First-principles data

1. monoclinic PtAuBi3 in #11, same cell size and shape as NiAuBi3: DFT (r2SCAN) density of states within about 0.2 eV of the Fermi level 0.407 states/eV per atom
2. cubic Ba2RuTaO6 in #225: MN15-L net magnetic moment 0.10 μB per atom
3. orthorhombic LuZr3 in #25: hybrid DFT (HSE06) (remark: doubtful: the average over energy may be far from the value at the Fermi level itself, and can even change the other way) density of states within about 0.2 eV of the Fermi level 0.614 states/eV per atom, mean Fermi velocity 3.762 10⁵ m/s
4. zinc-blende GaN, (110)-plane biaxial strain: -1%: DFT (PBEsol) energy relative to the unstrained cell 2.976 meV/atom, mean in-plane stress, positive in tension -4.107 GPa
5. trigonal ordered Ga0.5Al0.5N in #156: DFT (r2SCAN) density 4.742 g/cm³, mean distance to the nearest neighbour 1.906 Å, lattice constant a 3.145 Å, lattice constant c 5.097 Å, shortest distance from Ga to another atom 1.934 Å
6. Sr2Sc in I4/mmm: DFT (PBEsol) elastic constant C33 19.45 GPa, elastic constant C44 18.59 GPa, resistivity times mean free path, ρλ (mean over directions) 29.06 10⁻¹⁶ Ω m², resistivity times mean free path, ρλ (in the basal plane) 23.39 10⁻¹⁶ Ω m², resistivity times mean free path, ρλ (along c) 56.35 10⁻¹⁶ Ω m², Poisson's ratio (Hill average) 0.259
7. tetragonal Ti4Cr4C3N in #107: DFT (r2SCAN) density of states within about 0.4 eV of the Fermi level 0.386 states/eV per atom, highest zone-centre vibration of the computed cell 678.6 cm⁻¹, energy of mixing from TiCrN and TiCrC in the P4/nmm structure -6.157 meV/atom
8. cubic TiCu7 in #225: MS-B86bl volume 12.2 Å³ per atom